Formula & Symmetry & Case & Functional & Remark & Calculated energy gap [eV] \\
\hline
Cs2SnPbSe6 & P1 & -2% biaxial strain in the (001) plane & HSE06 hybrid DFT & doubtful: it relaxed to a cell whose proportions differ from the given one's by over 8% & 1.35 \\